Relaxed structures from a DFT study of the reaction C=C + NH3 → C(NH2)-CH of one molecule with one C=C bond in hydrogenated amorphous carbon (a-C:H) with 36% H (modelled as C96H54)

They can include metastable forms, forms that only their symmetry keeps from distorting, and reference structures, such as a clean host or a free molecule. Many lattices were held, and may come from another functional. Learned potentials proposed many of the starting structures, and made any amorphous part.

A cell of the film with the gas or its products, at a minimum along the reaction's path (96 C, 57 H and 1 N atoms), relaxed in r2SCAN+rVV10:
154
Lattice="10.3163 0.1272 0.0438 0.1271 10.4999 -0.0639 0.0438 -0.0637 10.2282" pbc="T T T"
C 6.367 8.55 0.039
C 3.77 0.345 0.055
C 8.228 10.071 0.105
C 5.028 4.131 0.182
C 9.693 10.409 0.202
H 9.639 0.984 0.412
H 3.889 7.429 0.439
H 6.409 1.64 0.49
C 0.962 8.41 0.708
C 2.256 9.213 0.815
H 3.833 2.589 0.894
H 8.809 2.953 0.862
C 4.478 5.44 0.907
C 4.738 0.402 0.993
C 8.812 6.78 1.005
C 5.624 1.626 1.245
C 4.816 2.949 1.207
C 2.98 5.225 1.232
C 7.79 5.607 1.167
C 0.964 6.976 1.346
C 10.172 6.33 1.365
C 6.542 6.466 1.376
C 10.211 9.593 1.423
H 0.275 1.755 1.474
C 6.483 9.033 1.514
H 7.238 3.048 1.61
H 0.269 4.097 1.628
C 7.78 9.967 1.562
C 8.302 3.117 1.819
C 5.139 9.702 1.756
C 5.345 5.852 2.011
C 2.177 6.389 2.011
C 10.029 5.05 2.141
C 8.908 9.085 2.128
H 2.338 3.283 2.248
C 8.476 4.61 2.248
H 2.879 7.197 2.195
C 6.916 7.711 2.206
C 8.429 7.682 2.156
C 2.708 9.56 2.168
C 3.05 4.109 2.377
H 4.844 6.741 2.374
C 4.105 9.148 2.402
C 10.243 1.517 2.489
C 7.59 0.712 2.592
C 6.256 1.375 2.581
C 4.464 3.551 2.585
C 0.446 10.4 2.564
C 8.706 1.903 2.741
H 4.287 8.231 2.95
C 1.842 10.111 3.02
H 8.799 7.212 3.069
H 0.507 1.961 3.168
C 5.27 4.84 3.166
H 6.56 7.623 3.239
H 8.973 9.309 3.188
C 1.754 5.821 3.41
C 0.345 5.23 3.458
H 10.204 10.251 3.51
H 7.67 0.213 3.562
C 5.6 1.651 3.726
C 4.432 2.532 3.704
C 7.99 4.735 3.74
C 2.828 4.815 3.733
H 4.04 6.537 3.741
H 10.045 6.169 3.9
H 8.177 5.763 4.03
C 6.465 4.486 4.139
C 4.183 5.509 4.063
H 1.759 6.652 4.117
H 6.407 3.41 4.201
C 8.664 2.29 4.266
C 0.123 4.052 4.322
H 5.16 9.321 4.261
C 2.179 10.309 4.474
H 3.106 0.107 4.583
C 8.973 3.807 4.567
H 3.555 8.037 4.606
H 9.49 1.711 4.708
C 3.548 2.661 4.712
C 2.548 3.783 4.817
H 1.474 0.651 4.933
C 1.117 3.376 4.901
C 6.237 1.259 5.038
H 6.389 0.181 5.067
H 5.558 7.981 5.147
N 5.547 9.001 5.147
C 7.499 2.022 5.244
H 9.211 6.549 5.378
C 2.829 8.064 5.398
H 9.321 8.668 5.423
C 1.979 9.117 5.388
H 7.738 9.469 5.358
H 0.899 2.516 5.535
C 4.731 5.572 5.457
H 3.591 1.985 5.564
C 5.951 4.984 5.555
H 2.767 4.264 5.79
H 5.577 1.49 5.881
H 4.881 9.283 5.865
C 8.324 6.448 5.992
C 8.395 8.865 5.978
C 8.716 3.873 6.083
H 1.208 9.196 6.153
C 7.675 2.799 6.308
C 7.742 7.569 6.387
H 1.012 5.494 6.454
C 2.992 7.101 6.466
H 9.648 3.627 6.603
C 3.974 6.135 6.578
C 8.149 5.175 6.718
C 6.621 4.789 6.931
C 0.898 6.239 7.237
H 5.803 8.048 7.246
H 8.517 0.12 7.338
C 6.806 3.33 7.326
C 8.648 9.525 7.325
C 1.897 7.174 7.457
C 6.802 7.767 7.587
H 4.022 4.368 7.718
H 9.617 9.206 7.708
C 4.283 5.429 7.897
H 2.554 10.023 7.936
C 8.9 5.496 8.029
C 10.066 6.441 8.041
C 5.873 5.364 8.188
C 7.497 9.011 8.217
H 3.806 8.846 8.255
H 6.758 9.823 8.256
H 9.297 4.545 8.411
C 1.814 8.101 8.508
C 6.638 3.094 8.63
C 2.825 9.196 8.617
C 6.611 6.603 8.658
H 6.954 2.156 9.077
C 7.963 6.089 9.079
C 9.993 7.342 9.1
C 3.606 5.835 9.196
C 6.272 4.315 9.444
C 0.782 7.978 9.448
H 1.955 4.447 9.456
H 10.3 10.135 9.519
H 3.722 1.115 9.576
H 4.33 3.794 9.667
C 7.819 8.678 9.664
H 5.74 9.153 9.724
H 7.608 0.289 9.845
C 8.679 7.292 9.807
H 8.4 4.153 9.882
C 2.68 5.118 9.916
C 7.645 4.921 10.021
C 2.985 9.692 10.01
C 5.987 7.033 10.09
C 4.508 6.566 10.194

A cell of the film with the gas or its products, at a minimum along the reaction's path (96 C, 57 H and 1 N atoms), relaxed in r2SCAN+rVV10:
154
Lattice="10.3163 0.1272 0.0438 0.1271 10.4999 -0.0639 0.0438 -0.0637 10.2282" pbc="T T T"
C 4.459 6.624 -0.018
C 6.348 8.55 0.048
C 8.225 10.07 0.091
C 3.832 0.304 0.165
C 5.042 4.136 0.197
C 9.699 10.39 0.186
H 9.659 0.967 0.379
H 6.395 1.656 0.487
H 3.88 7.421 0.458
C 0.988 8.418 0.788
H 3.846 2.599 0.909
H 8.886 2.999 0.863
C 4.482 5.44 0.923
C 8.813 6.788 1.014
C 2.314 9.193 0.984
C 4.776 0.413 1.107
C 4.827 2.969 1.223
C 7.798 5.614 1.171
C 5.646 1.67 1.277
C 2.983 5.219 1.25
H 0.296 1.765 1.435
C 10.173 6.338 1.383
C 6.545 6.465 1.383
C 0.964 6.98 1.39
C 10.212 9.598 1.429
H 7.288 3.056 1.549
C 6.473 9.009 1.493
C 7.783 9.972 1.546
H 0.276 4.109 1.639
C 8.341 3.142 1.802
C 5.351 5.856 2.023
C 2.178 6.382 2.034
C 5.256 9.811 1.991
C 8.904 9.088 2.121
C 10.035 5.059 2.153
H 2.88 7.189 2.212
C 6.92 7.712 2.206
C 8.43 7.686 2.161
H 2.355 3.279 2.272
C 8.485 4.624 2.252
C 3.061 4.112 2.397
H 4.853 6.748 2.387
C 2.701 9.561 2.377
C 10.271 1.546 2.459
C 7.629 0.752 2.576
C 6.33 1.49 2.591
C 4.476 3.57 2.599
C 0.407 10.423 2.559
C 8.745 1.936 2.724
H 4.195 8.117 2.761
C 4.109 9.21 2.828
H 5.715 10.346 2.803
H 0.552 1.987 3.127
H 8.806 7.223 3.075
C 5.281 4.855 3.182
H 6.552 7.63 3.241
H 8.961 9.31 3.181
C 1.744 10.092 3.153
C 1.76 5.814 3.426
H 7.712 0.252 3.545
C 0.354 5.233 3.471
H 10.083 10.329 3.457
C 5.67 1.754 3.739
C 4.467 2.564 3.718
C 8.004 4.751 3.743
C 2.838 4.815 3.752
H 4.066 6.546 3.77
H 10.056 6.172 3.92
H 8.198 5.78 4.024
C 4.192 5.513 4.084
H 1.75 6.64 4.133
H 6.432 3.435 4.211
C 6.481 4.51 4.154
N 4.496 9.681 4.178
C 8.695 2.313 4.262
C 0.138 4.055 4.329
H 5.373 9.203 4.393
H 3.223 7.834 4.518
C 8.989 3.826 4.57
H 9.533 1.744 4.689
C 3.572 2.658 4.721
C 1.778 10.274 4.656
C 2.559 3.772 4.827
C 1.128 3.365 4.897
H 3.872 9.4 4.922
H 6.408 0.211 4.967
H 0.743 0.313 5.013
H 2.474 0.448 4.99
C 6.276 1.284 5.031
H 8.892 8.806 5.175
C 7.547 2.023 5.256
H 9.137 6.639 5.359
C 2.685 7.98 5.437
H 0.911 2.49 5.511
C 4.733 5.56 5.478
C 1.858 9.051 5.549
H 7.287 9.49 5.503
H 3.649 1.991 5.578
C 5.958 4.987 5.572
H 2.771 4.245 5.805
H 5.611 1.465 5.88
C 8.096 8.892 5.923
C 8.274 6.482 5.998
C 8.734 3.903 6.086
C 7.706 2.814 6.314
C 7.597 7.556 6.373
H 1.018 5.528 6.489
C 2.993 7.072 6.526
H 1.295 9.157 6.472
H 9.667 3.664 6.606
C 3.981 6.116 6.603
C 8.157 5.203 6.725
C 6.632 4.79 6.945
H 8.501 0.076 7.311
C 6.834 3.333 7.338
C 0.914 6.253 7.293
H 5.703 8.052 7.283
C 8.553 9.482 7.251
H 9.529 9.064 7.506
C 1.941 7.146 7.557
C 6.712 7.755 7.604
H 4.026 4.349 7.737
C 4.291 5.408 7.92
C 8.904 5.535 8.035
C 10.074 6.476 8.073
H 2.712 9.95 8.089
C 5.876 5.348 8.208
C 7.452 8.996 8.211
H 6.726 9.82 8.264
H 9.306 4.584 8.414
H 3.901 8.73 8.454
C 6.665 3.093 8.641
C 1.874 8.058 8.617
C 6.586 6.6 8.674
C 2.919 9.112 8.779
H 6.992 2.159 9.089
C 7.96 6.113 9.084
C 10.004 7.373 9.141
C 3.606 5.816 9.216
C 6.288 4.314 9.456
H 1.96 4.422 9.484
C 0.814 7.974 9.524
H 10.303 10.094 9.505
H 3.755 1.046 9.659
H 4.349 3.795 9.68
C 7.8 8.679 9.658
H 5.714 9.158 9.746
H 7.613 0.296 9.835
C 8.673 7.312 9.817
H 8.421 4.177 9.876
C 2.683 5.099 9.94
C 7.656 4.934 10.023
C 5.977 7.029 10.098
C 3.062 9.631 10.17

A cell of the film after the reaction (96 C, 57 H and 1 N atoms), relaxed in r2SCAN+rVV10:
154
Lattice="10.3163 0.1272 0.0438 0.1271 10.4999 -0.0639 0.0438 -0.0637 10.2282" pbc="T T T"
C 4.468 6.6 -0.017
C 6.407 8.531 0.04
C 8.231 10.057 0.105
C 3.683 0.428 0.151
C 5.058 4.111 0.217
C 9.697 10.385 0.203
H 9.66 0.961 0.391
H 3.856 7.379 0.441
H 6.373 1.592 0.511
C 0.976 8.409 0.797
H 3.841 2.607 0.941
H 8.795 2.957 0.874
C 4.493 5.422 0.936
C 4.693 0.401 1.04
C 8.821 6.773 1.033
H 4.526 8.902 0.965
C 2.272 9.225 0.974
C 4.832 2.945 1.248
C 7.804 5.601 1.19
C 5.607 1.605 1.288
C 2.993 5.208 1.267
H 0.26 1.758 1.447
C 10.181 6.325 1.405
C 6.55 6.456 1.396
C 0.97 6.972 1.407
C 10.2 9.588 1.444
C 6.482 9.01 1.503
H 7.23 3.059 1.634
C 7.769 9.957 1.567
H 0.283 4.09 1.654
C 5.039 9.563 1.654
C 8.297 3.122 1.835
C 5.355 5.849 2.038
C 2.192 6.38 2.049
C 8.897 9.076 2.135
C 10.043 5.041 2.17
H 2.896 7.19 2.228
C 6.917 7.705 2.218
C 8.427 7.675 2.175
H 2.363 3.273 2.298
C 8.487 4.607 2.272
C 3.071 4.104 2.42
H 4.851 6.74 2.398
C 2.682 9.56 2.375
C 10.239 1.536 2.471
C 7.597 0.708 2.598
C 6.275 1.382 2.602
C 4.487 3.559 2.621
C 0.393 10.417 2.575
C 8.711 1.913 2.745
C 4.138 9.28 2.852
H 4.25 8.197 2.995
H 0.517 1.984 3.137
H 8.798 7.213 3.092
C 5.293 4.845 3.2
H 8.953 9.299 3.194
C 1.734 10.092 3.159
H 6.544 7.64 3.25
C 1.775 5.814 3.447
C 0.366 5.221 3.49
H 10.074 10.316 3.474
H 7.688 0.209 3.566
C 4.478 2.561 3.747
C 5.667 1.713 3.755
C 8.014 4.735 3.764
C 2.851 4.812 3.773
H 4.079 6.536 3.793
H 10.064 6.156 3.937
H 8.206 5.763 4.048
H 4.212 0.36 4.129
C 4.208 5.504 4.106
N 4.586 9.879 4.076
H 6.445 3.41 4.213
C 6.494 4.488 4.168
H 1.772 6.645 4.153
C 8.691 2.29 4.278
C 0.15 4.038 4.343
C 9 3.804 4.585
H 3.476 7.927 4.631
H 9.529 1.716 4.697
C 1.785 10.264 4.667
C 3.593 2.672 4.758
C 1.143 3.349 4.911
C 2.569 3.775 4.853
H 4.165 9.469 4.9
H 0.721 0.245 5.034
H 6.39 0.191 4.989
H 2.432 0.488 5.013
C 6.287 1.268 5.056
H 8.858 8.776 5.144
C 7.553 2.007 5.276
H 9.154 6.611 5.376
H 0.929 2.47 5.519
C 4.755 5.545 5.5
C 2.828 8.029 5.485
C 1.928 9.041 5.543
H 7.249 9.437 5.508
H 3.675 2.023 5.631
C 5.974 4.959 5.591
H 2.77 4.257 5.828
H 5.626 1.467 5.907
C 8.082 8.861 5.912
C 8.292 6.453 6.015
C 8.753 3.877 6.104
C 7.726 2.79 6.339
C 7.606 7.523 6.38
H 1.265 9.055 6.404
H 1.07 5.5 6.515
H 9.69 3.641 6.618
C 4.007 6.1 6.63
C 3.044 7.083 6.56
C 8.177 5.175 6.744
C 6.651 4.763 6.965
C 8.577 9.447 7.229
H 8.66 10.54 7.229
C 0.95 6.233 7.31
H 5.725 8.037 7.303
C 6.855 3.308 7.363
H 9.556 9.02 7.461
C 1.962 7.149 7.566
C 6.733 7.729 7.615
H 4.049 4.314 7.745
C 4.307 5.373 7.934
H 2.548 10.016 8.049
C 8.926 5.504 8.052
C 10.101 6.444 8.085
C 5.894 5.322 8.226
C 7.492 8.968 8.211
H 6.771 9.795 8.264
H 9.322 4.552 8.434
H 3.833 8.903 8.432
C 1.86 8.078 8.613
C 6.685 3.07 8.667
C 6.605 6.576 8.686
C 2.822 9.209 8.752
H 7.012 2.138 9.121
C 7.979 6.088 9.098
C 3.62 5.78 9.224
C 10.023 7.336 9.153
C 6.306 4.291 9.477
H 1.968 4.396 9.506
C 0.812 7.961 9.531
H 10.298 10.082 9.523
H 3.562 1.23 9.732
H 4.368 3.767 9.698
C 7.842 8.655 9.662
H 5.789 9.147 9.722
H 7.613 0.271 9.838
C 8.697 7.285 9.83
H 8.439 4.16 9.904
C 7.672 4.916 10.043
C 2.693 5.075 9.955
C 5.995 7.013 10.108
C 2.926 9.746 10.141
